formula; theory; net Bader charge on the adsorbate [e]; work function change on adsorption (one adsorbate per 0.93 nm²) [eV]; highest harmonic wavenumber of the adsorbate [cm-1]
CH₃C(C)C(CH)CH₃_ads on ruthenium (10-11); rev-vdW-DF2; -0.94; -0.83; 3026